When C<sub>6</sub>H<sub>6</sub> adlayer on the Si-terminated MoSi<sub>2</sub>(112) surface (tetragonal phase) (cell cross-section 1.65 nm^2) is calculated with optB88-vdW//rev-vdW-DF2 (remark: not checked against measurements; at best metastable in rev-vdW-DF2), the average adsorption energy per adsorbate at a coverage of 2.4 nm⁻² (negative if bound) is -0.64 eV. When N(CH<sub>3</sub>)<sub>3</sub>/Co(0001) (cell cross-section 0.85 nm^2) is calculated with r²SCAN+rVV10//rev-vdW-DF2 (remark: not checked against measurements), the average adsorption energy per adsorbate at a coverage of 1.2 nm⁻² (negative if bound) is -1.21 eV and the average adsorption energy per adsorbate at a coverage of 2.4 nm⁻² (negative if bound) is -0.97 eV.